{"compound": "monoclinic zirconium(IV) oxide", "system": "niobium replacing zirconium next to lanthanum replacing zirconium, charge -1, spin 1/2, about C1 symmetry, nucleus: La with 7 O at 2.27 to 2.45 Å, part of the defect, 3.37 Å from the atom with the most spin", "method": "PBEsol on HSE06 geometries", "remark": "hardly checked against measurements for such a metal; the isotropic part lacks core polarization", "isotropic hyperfine constant a_iso of ¹³⁹La [MHz]": 0.89, "b(¹³⁹La) (A∥ = a_iso + 2b) [MHz]": 0.66}
{"compound": "hexagonal La2O3", "space_group": "P-3m1", "system": "F on O's site next to N on O's site, charge -1, spin 1/2, on the O site with 6 La at a mean 2.73 Å and the O site with 4 La at a mean 2.39 Å, about Cs symmetry, nucleus: La with 7 O at 2.31 to 2.77 Å, 3.96 Å from the atom with the most spin", "method": "r2SCAN on HSE06 geometries", "remark": "hardly checked against measurements for such a metal; this charge is never the stable one; the defect's images may have set the spin's place; the orbital term is left out, and may be large; the isotropic part lacks core polarization", "isotropic hyperfine constant a_iso of ¹³⁹La [MHz]": 13.6, "b(¹³⁹La) (A∥ = a_iso + 2b) [MHz]": 0.28}
{"compound": "monoclinic hafnium(IV) oxide", "space_group": "P21/c", "system": "nitrogen replacing oxygen next to lanthanum replacing hafnium, charge -1, spin 1/2, on the O site with 4 Hf at a mean 2.20 Å, about C1 symmetry, nucleus: La with 6 O at 2.23 to 2.44 Å and 1 N at 2.42 Å, part of the defect, 2.42 Å from the atom with the most spin", "method": "PBEsol on HSE06 geometries", "remark": "this charge is never the stable one; the isotropic part lacks core polarization", "isotropic hyperfine constant a_iso of ¹³⁹La [MHz]": 91.9, "b(¹³⁹La) (A∥ = a_iso + 2b) [MHz]": 83.0}
{"compound": "hafnon (hafnium(IV) silicate)", "system": "lanthanum replacing hafnium, charge 0, spin 1/2, about C1 symmetry, nucleus: La with 8 O at 2.30 to 2.48 Å, part of the defect, 4.85 Å from the atom with the most spin", "method": "r2SCAN on HSE06 geometries", "remark": "the defect's images may have set the spin's place; the isotropic part lacks core polarization", "isotropic hyperfine constant a_iso of ¹³⁹La [MHz]": 17.5, "b(¹³⁹La) (A∥ = a_iso + 2b) [MHz]": 12.6}